Calculated properties

Within DFT-r2SCAN, the (11-20) surface of ScZnIn (space group P63mc) (6.7 Å film) is found to have a density of states within about 0.2 eV of the Fermi level of 0.794 states/eV per atom.
The (101) surface plane of Br4Cl2Cs2Po (space group I4/mmm) (12.5 Å thick) was studied in DFT-PBEsol, where its surface energy equals 0.05 J/m2.
Within r2SCAN+SOC, the (101) surface plane of GaIn4Sc5 (space group P4/mmm) (9.4 Å thick) (remark: doubtful) is found to have a density of states within about 0.2 eV of the Fermi level of 0.834 states/eV per atom.
Pd3SeTe3 (space group Cm) was studied in r2SCAN+D3(BJ), where its density of states within about 0.4 eV of the Fermi level equals 0.406 states/eV per atom and its energy of mixing from Pd3Te4 and Pd3Se4 in the R-3m structure equals 4.284 meV/atom.
Sr4SiGeO8 (space group F222) was studied in DFT-PBEsol, where its energy of mixing from Sr2GeO4 and Sr2SiO4 in the Fddd structure equals 3.396 meV/atom.
Within DFT-PBEsol, the point defect As_{S} in RaS2 (space group C2/c) (substitution level 1/16) is found to have a net spin moment of the cell of 1 μB and a largest spin moment on one atom of 0.264 μB.
Within N12, the (110) surface plane of CuFe2Ni3 (space group P4/mmm) (7.0 Å thick) is found to have a density of states within about 0.2 eV of the Fermi level of 1.042 states/eV per atom, a spin polarisation near the Fermi level of -70.90 % and a largest spin moment on one atom of 2.848 μB.
The (11-20) surface plane of AuCuF6 (space group R-3) (10.6 Å thick) was studied in DFT-r2SCAN, where its ionization potential equals 8.88 eV.